Computed values

compound  system  theory  remark  result
amorphous In-Ga-Zn oxide (In:Ga:Zn = 2:2:1)  O atom (bonded to 2 In and 1 Ga; 2.34 Å from the defect) at interstitial H (charge +1; as a hydroxyl; nearest metals In at 2.6 Å, In at 2.8 Å, In at 2.9 Å, In at 3.0 Å and Ga at 3.1 Å)  DFT (r2SCAN)  such values missed their lab check; a learned potential made the glass  ¹⁷O NMR quadrupolar coupling parameter C_Q 5.99 MHz; asymmetry parameter of the nuclear quadrupole interaction 0.30
Si(100)-(2×1), with one H on each dimer atom  Cl atom (in Cl2HSi; bonded to Si; one of 2 alike) of the adsorbed product of the step Si-H* + SiHCl3 → Si-SiHCl2* + HCl, coverage 0.85 per nm²  PBEsol ΔSCF on r²SCAN+rVV10 geometries  its lab check passed, but had no case like this; the product may have lower forms  Cl 2p3/2 BE (vs. E_vac of the adsorbate-free surface, one-point calibration to experiment) 204.40 eV
4H-SiC(0001̄) with single-bilayer steps and hydrogen passivation everywhere but the reaction site  reaction SiH2Cl2(g) → SiHCl2* + H* (dissociative adsorption; SiHCl2 goes to the C atom and H to the Si atom) at an atom of a step's edge and a top atom bonded to it (bare Si and bare C), surface cell area 2.62 nm²  ωB97M-V//r²SCAN+rVV10  not checked against measurements  binding energy before reaction (negative if bound) -0.58 eV; reaction energy ΔE, separated reactants → product -3.48 eV
sublimation Zn2(C8H18NO)2(Et)2(s) → Zn2(C8H18NO)2(Et)2(g) (C8H18NO has SMILES CC(CN(C)C)C(C)(C)[O-])  molecular solid, P21/c, 2 f.u. per primitive cell  rev-vdW-DF2  this method missed its lab check on differences between like compounds; probably too high, as the crystal has no thermal expansion or disorder  sublimation entropy ΔS_sub at 298 K and 1 bar 252 J/(mol K)
hydrogenated amorphous silicon carbon nitride (SiCN:H) with 39 at.% H (model composition Si₃₆N₂₂C₂₈H₅₄)  reaction Si-N + HF → Si-F + H-N of one molecule with one Si-N bond, at one 1.77 Å bond picked for a low transition state, with the attacked Si bonded to 1 H and 3 N, and the leaving N to 1 H and 2 Si at angles of 114° and 126° to the bond, at the transition state  r²SCAN+rVV10  the glass is a bond-switching model; the highest of 2 saddles  attacked-Si Bader charge 2.94 e; QTAIM charge of the leaving N atom -1.70 e; QTAIM charge of the molecule's F atom -0.84 e; Bader charge on the transferred H atom 0.51 e
amorphous In-Ga-Zn oxide (In:Ga:Zn = 1:4:1)  O atom (bonded to 2 Ga and 1 Zn; 2.51 Å from the defect) at interstitial H (charge -1; as a hydroxyl; nearest metals Ga at 2.4 Å, In at 2.4 Å, Ga at 2.6 Å, Ga at 2.7 Å and Ga at 3.3 Å)  DFT (r2SCAN)  not checked against measurements; a learned potential made the glass; metals trap two of the electrons, and in HSE06 such forms are almost never as stable as charge +1; includes a lasting rearrangement of the glass; without the cell's charged background, about 0.2 eV higher per unit of positive charge; with the core hole its sign may differ  initial-state chemical shift of the O 1s binding energy from its mean in the defect-free film -0.20 eV; initial-state O 1s core-level binding energy shift relative to the same atom in the defect-free structure 0.12 eV
W adatom on Ta(110)  -  RPBE  the same calculation in r2SCAN+rVV10 missed its lab check on metal adatoms  adatom adsorption energy, E_ads = E(slab+atom) − E(slab) − E(atom) -6.113 eV
(101)-oriented α-cristobalite SiO₂ with a single-silanol surface concentration of 4.9 × 10¹⁴ cm⁻²  N atom (in C6H16HfN2; bonded to 2 C and Hf; one of 2 alike) of the adsorbed product of the step O-Hf(NEtMe)3* + H → O-Hf(NEtMe)2* + HNEtMe (earlier: Hf(NEtMe)4 binds at O-H and loses NEtMe as HNEtMe), 0.61 nm⁻² coverage  r²SCAN+rVV10  the product may have lower forms  N-C bond length (min) 1.45 Å; d_max(N–C) 1.46 Å; interatomic distance between bonded N and Hf atoms 2.02 Å; Δz above the uppermost heavy atom of the adsorbate-free surface 2.7 Å
Mo(NMe2)4 adsorbed on TiN(111), with a full layer of O in the places of the next N, and H on one O in three  coverage 1.08 per nm², reacted: MoC8H27N4 (with H3 from the surface, on O)  vdW-DF2  not checked against measurements; an idealized termination; other products may be lower  reactive chemisorption energy, gas-phase reference (negative = exothermic) -2.11 eV
reaction Ru(acac)2* + H* → Ru(acac)* + Hacac* on Ru/Si-terminated CsCl-type RuSi(110)  Hacac: acetylacetone (enol), acac: acetylacetonate  RPBE//rev-vdW-DF2  this method puts whole depositions too far uphill  energy of reaction with all species adsorbed separately -0.42 eV
adsorbate-free Au(111)  recoil ejection of Au from the surface, kick along the outward normal to the Au atom, which has 9 Au-Au bonds to the surface and is outermost, 0.87 nm² cell at 0 K  RPBE on r²SCAN geometries  the same calculation in r2SCAN missed its lab check on differences between elements' cohesive energies  vertical dissociation energy for removing a neutral gold atom at fixed geometry 2.88 eV
zinc oxide (ZnO)  nearest-neighbor V_Zn–Ga_Zn pair, charge 0, spin 1/2, about C1 symmetry, nucleus: Zn with 4 O at 1.97 to 1.98 Å, 3.55 Å from the atom with the most spin  PBEsol on HSE06 geometries  -  C_Q(⁶⁷Zn) -0.56 MHz; Voronoi atomic spin population ρ 0.002 electrons
BH2 adsorbed on Ru(0001) precovered with 11.8 F per nm²  1.02 nm² cell  r²SCAN+rVV10//rev-vdW-DF2  the same calculation in rev-vdW-DF2 missed its lab check on clean surfaces  ΔE_f [BH₃(g)/H₂(g) reference] -1.09 eV; ΔE_ads relative to the clean surface (positive = weaker adsorption) 1.47 eV
amorphous InGaZnO4  In atom (bonded to 4 O; 3.01 Å from the defect) at an O vacancy (charge +2; the missing O was bonded to 2 In and 1 Zn; nearest metals In at 2.2 Å, Ga at 2.4 Å, Zn at 2.7 Å, Ga at 3.0 Å and In at 3.0 Å)  DFT (r2SCAN)  not checked against measurements; a learned potential made the glass; without the cell's charged background, about 0.2 eV higher per unit of positive charge; with the core hole its sign may differ  initial-state chemical shift of the In 1s binding energy from its mean in the defect-free film 0.55 eV; initial-state In 1s core-level binding energy shift relative to the same atom in the defect-free structure 0.46 eV
amorphous gallium zinc oxide with an atomic Ga:Zn ratio of 5:1  Ga atom (bonded to 4 O at 1.81 to 1.86 Å), pristine, quenched model 2  HSE06 on r²SCAN geometries  such values missed their lab check; a learned potential made the glass  ⁷¹Ga quadrupole coupling constant (C_Q) -17.4 MHz
single Cr atom on freestanding pristine monolayer 1T-HfSe₂  at the transition state for crossing the sheet  r²SCAN+rVV10  the spin state depends on the k-mesh  Hirshfeld spin moment of Cr 3.83 Bohr magnetons; total spin magnetic moment 4 Bohr magnetons
vacancy of S beside a vacancy of S in the same plane in free-standing monolayer MoSSe (Janus 2H)  -  hybrid DFT (HSE06)  the same atoms are lower as another defect; such sites, shapes and spins missed their lab check  N_↑ − N_↓ (q = +1) 1 Bohr magnetons; N_↑ − N_↓ (q = 0) 0.0 Bohr magnetons; N_↑ − N_↓ (q = -1) 1 Bohr magnetons; N_↑ − N_↓ (q = -2) 2 Bohr magnetons
a free-standing (0001) film of 8 cation layers cut from α (corundum, R-3c) Al2O3  indexed on a 4.8 × 4.8 × 13.0 Å cell, at -2% biaxial strain, bare  r²SCAN+rVV10  not checked against measurements  ⟨d_bond⟩ in cation layer 1 from the surface (both faces averaged) 1.782 Å; ⟨d_bond⟩ in cation layer 2 from the surface (both faces averaged) 1.880 Å; ⟨d_bond⟩ in cation layer 3 from the surface (both faces averaged) 1.881 Å; ⟨d_bond⟩ in cation layer 4 from the surface (both faces averaged) 1.877 Å
HfO2 on Si(001)  Hf atom (bonded to 5 O at 2.01 to 2.11 Å; 3.6 Å into the amorphous HfO2 from the interface) in a stack  HSE06 ΔSCF  atoms' shifts narrowly missed their lab check; one small model of the interface; the frozen core made Hf's shifts 21% too large in test molecules  Hf 4f chemical shift from the average binding energy in the bulk-like region of the amorphous HfO₂ 0.40 eV
the asymmetric 34.3° tilt grain boundary about [110], (-6 6 5)/(1 -1 -3) in CsCl-type NiAl  -  LAK + Landauer transport  the same calculation in r2SCAN missed its lab check on pure metals' clean boundaries; a lower structure may exist  RA product 0.916 fΩ m²; ⟨R⟩ for electrons impinging from the (6̄ 6 5) grain 50.2 %; ⟨R⟩ for electrons impinging from the (1 1̄ 3̄) grain 47.5 %; area-normalized Landauer conductance 0.5335 ×10¹⁵ S/m²
NiCl₂(101̄4) surface  ligand transfer Cl* + Si(CH3)3(NMe2) → NMe2* + SiCl(CH3)3, which hands NMe2 to a top Ni atom (originally bonded to 5 Cl), surface unit cell of 1.44 nm²  HSE06-D3(BJ)//r²SCAN+rVV10  not checked against measurements; includes a rearrangement after desorption; its electronic state is in doubt  product desorption energy -0.57 eV
amorphous HfO₂ with 6.7 OH/nm²  reaction O-H* + TiCl4 → O-TiCl3* + HCl, 1.19 nm² surface unit cell  HSE06-D3(BJ)//r²SCAN+rVV10  r2SCAN+rVV10 missed its lab check on barriers; one patch of a glass that a learned potential made  apparent barrier (transition state vs. separated reactants) -1.55 eV
reaction OH* → H* + O* on Si-terminated tetragonal MoSi2(112) precovered with 14.5 O per nm²  1.24 nm² surface supercell  rev-vdW-DF2  this method missed its lab check on clean surfaces' barriers; the surface itself rearranges; the layer rearranges into a lower form than its reference; the layer has a lower arrangement that the search missed; counts from the reactant's rearranged layer; the top may be too high, as its layer is in a higher form than the reactant's; may include a further rebuilding of the surface  E_a from the adsorbed reactant 1.15 eV
the gas-phase reaction Si(OCH3)3(CH2CH2CH3) + cyclo[CH2SiH2CH2SiH2] → Si(OCH3)2(CH2CH2CH3)(CH2SiH2CH2SiH2OCH3)  second reactant: a molecular model of a carbosilane ring of two Si; surface modeled: a low-k organosilicate  transition-state theory with Eckart tunneling on ωB97M-V//ωB97X-D3(BJ)  not checked against measurements  decadic logarithm of the fraction of reactive collisions in the infinite-pressure limit at 100 °C -28.3; decadic logarithm of the fraction of reactive collisions in the infinite-pressure limit at 200 °C -23.9; decadic logarithm of the fraction of reactive collisions in the infinite-pressure limit at 300 °C -21.0; decadic logarithm of the fraction of reactive collisions in the infinite-pressure limit at 400 °C -18.9